First-principles data

## 2H-MoS2 (P63/mmc) with Br on 6.25% of the S sites (2.3×10²¹ cm⁻³), bulk layered crystal, periodic array of neutral dopants, at the undoped r2SCAN+rVV10 lattice, no spin-orbit coupling
HSE06 on r²SCAN+rVV10 geometries results
remark: not checked against measurements; the conduction band edge is ill-defined
shift on doping of the fourth-lowest level into which the conduction band edge splits (majority spin): 0.105 eV
spectral weight of the fourth-lowest level into which the conduction band edge splits (majority spin): 16 %
shift on doping of the fifth-lowest level into which the conduction band edge splits (majority spin): 0.402 eV
spectral weight of the fifth-lowest level into which the conduction band edge splits (majority spin): 7.0 %